First-principles data

Q: What does r²SCAN give for Zr3Cu5 (P4/mmm)?
A: The shortest Cu–Cu bond length is 2.60 Å and the minimum zirconium–copper bond distance d_min is 2.72 Å.

Q: What does r²SCAN give for FeRh5Pt4 (P4/mmm)?
A: The minimum iron–rhodium bond distance d_min is 2.57 Å and the minimum rhodium–platinum bond distance d_min is 2.73 Å.

Task: estimate the r²SCAN result for orthorhombic intermetallic NiGaAl (Pnma, orthorhombic).
Answer: minimum nickel–gallium bond distance d_min 2.39 Å and minimum nickel–aluminum bond distance d_min 2.41 Å

Q: What does r²SCAN give for Y3US6 (P21/m)?
A: The minimum yttrium–sulfur bond distance d_min is 2.66 Å and the minimum uranium–sulfur bond distance d_min is 2.88 Å.

Q: What does r2SCAN+U+rVV10 give for FeBAs2O6 (C2/c)?
A: The minimum boron–oxygen bond distance d_min is 1.47 Å, the minimum arsenic–oxygen bond distance d_min is 1.79 Å and the minimum iron–oxygen bond distance d_min is 2.00 Å.

Task: estimate the r²SCAN result for tetragonal Yb2BeSi2O7 (P-421m, tetragonal).
Answer: minimum silicon–oxygen bond distance d_min 1.60 Å, minimum beryllium–oxygen bond distance d_min 1.65 Å and minimum ytterbium–oxygen bond distance d_min 2.37 Å

Task: estimate the r²SCAN result for monoclinic intermetallic Cu2Ag8In (C2/m, monoclinic).
Answer: minimum copper–silver bond distance d_min 2.68 Å, shortest Ag–Ag bond length 2.79 Å and minimum silver–indium bond distance d_min 2.86 Å

Task: estimate the r²SCAN result for monoclinic P3TeO9 (Cc, monoclinic).
Answer: minimum phosphorus–oxygen bond distance d_min 1.48 Å and minimum tellurium–oxygen bond distance d_min 2.07 Å

Task: estimate the r²SCAN result for tetragonal NdGdOs2P2O2 (P4mm, tetragonal).
Answer: minimum gadolinium–oxygen bond distance d_min 2.28 Å, minimum osmium–phosphorus bond distance d_min 2.33 Å and minimum neodymium–oxygen bond distance d_min 2.34 Å

Q: What does r²SCAN give for orthorhombic intermetallic CrNiPt (Imm2, orthorhombic)?
A: The minimum chromium–nickel bond distance d_min is 2.60 Å and the minimum chromium–platinum bond distance d_min is 2.60 Å.

Q: What does r2SCAN+U give for triclinic SrMgNi(PO4)2 (P-1, triclinic)?
A: The minimum phosphorus–oxygen bond distance d_min is 1.51 Å, the minimum nickel–oxygen bond distance d_min is 1.97 Å, the minimum magnesium–oxygen bond distance d_min is 2.01 Å and the minimum strontium–oxygen bond distance d_min is 2.52 Å.

Q: What does r2SCAN+rVV10 give for Ag3HfCl8 (C222)?
A: The minimum hafnium–chlorine bond distance d_min is 2.45 Å and the minimum silver–chlorine bond distance d_min is 2.52 Å.

Q: What does r²SCAN give for orthorhombic cobalt nickel arsenide CoNiAs (Pnma, orthorhombic)?
A: The minimum cobalt–arsenic bond distance d_min is 2.21 Å and the minimum nickel–arsenic bond distance d_min is 2.37 Å.

Task: estimate the r2SCAN+rVV10 result for monoclinic lanthanum copper selenide La4CuSe3 (P2/c, monoclinic).
Answer: minimum lanthanum–copper bond distance d_min 3.01 Å and minimum lanthanum–selenium bond distance d_min 3.03 Å

Q: What does r2SCAN+rVV10 give for HgB2F6 (C2/c)?
A: The minimum boron–fluorine bond distance d_min is 1.31 Å and the shortest Hg–Hg bond length is 3.24 Å.

Q: What does r²SCAN give for monoclinic Ti8ON3 (C2/m, monoclinic)?
A: The minimum titanium–nitrogen bond distance d_min is 2.09 Å and the minimum titanium–oxygen bond distance d_min is 2.12 Å.

Q: What does r²SCAN give for orthorhombic intermetallic CaCo2In5 (Immm, orthorhombic)?
A: The minimum cobalt–indium bond distance d_min is 2.51 Å and the minimum calcium–indium bond distance d_min is 3.51 Å.

Q: What does r²SCAN give for Na2Pt(SeO3)2 (C2/m)?
A: The minimum selenium–oxygen bond distance d_min is 1.65 Å, the minimum platinum–oxygen bond distance d_min is 2.02 Å and the minimum sodium–oxygen bond distance d_min is 2.28 Å.

Task: estimate the r2SCAN+rVV10 result for C12H12N6O2 (P21/c).
Answer: minimum carbon–hydrogen bond distance d_min 1.08 Å, minimum carbon–nitrogen bond distance d_min 1.29 Å and minimum carbon–oxygen bond distance d_min 1.37 Å

Task: estimate the r2SCAN+rVV10 result for triclinic C16H14N4 (P-1, triclinic).
Answer: minimum hydrogen–nitrogen bond distance d_min 1.03 Å, minimum carbon–hydrogen bond distance d_min 1.08 Å and minimum carbon–nitrogen bond distance d_min 1.33 Å

Q: What does r²SCAN give for monoclinic tungsten oxide WO3 (Pm, monoclinic)?
A: The minimum tungsten–oxygen bond distance d_min is 1.69 Å.

Task: estimate the r2SCAN+rVV10 result for UOCl4 (I4/m).
Answer: minimum uranium–oxygen bond distance d_min 2.04 Å and minimum uranium–chlorine bond distance d_min 2.47 Å

Q: What does r2SCAN+rVV10 give for (HCl)2(Cl2) (Cm)?
A: The minimum hydrogen–chlorine bond distance d_min is 1.29 Å and the shortest Cl–Cl bond length is 2.01 Å.

Q: What does r²SCAN give for Ca3CuIn3Ge2 (P-62m)?
A: The minimum copper–indium bond distance d_min is 2.83 Å, the minimum indium–germanium bond distance d_min is 2.84 Å and the minimum calcium–copper bond distance d_min is 3.06 Å.